Q: What does r²SCAN with half a core hole give for an O atom (neighbours Ga at 1.84 Å (which has 4 O), Zn at 1.89 Å (3 O), In at 2.09 Å (4 O); 2.82 Å from the defect) at an O vacancy (charge +2; the missing O was bonded to 1 In, 1 Ga and 1 Zn; nearest metals In at 2.3 Å, Zn at 2.4 Å, Ga at 2.7 Å, Zn at 2.9 Å and Zn at 3.5 Å) in low-density amorphous InGaZnO4 (4.75 g/cm³) (1 eV broadening, energy scale calibrated to ZnO's measured peak) (remark: not checked against measurements; a learned potential made the glass; includes a lasting rearrangement of the glass)?
A: The O K-edge absorption cross section at the 1st of 5 peaks is 1.17 Mb, the cross section at the 2nd of 5 maxima in the O K-edge NEXAFS is 0.90 Mb, the peak absorption cross section σ_peak at the oxygen K edge (3rd peak out of 5) is 0.82 Mb, the peak absorption cross section σ_peak at the oxygen K edge (4th peak out of 5) is 0.72 Mb and the peak absorption cross section σ_peak at the oxygen K edge (5th peak out of 5) is 0.65 Mb.